Simulation summary

Compound; Symmetry; Functional; Calculated Eg [eV]
Sr-Al-Ga compound SrAlGa5; #99; r2SCAN; 0.00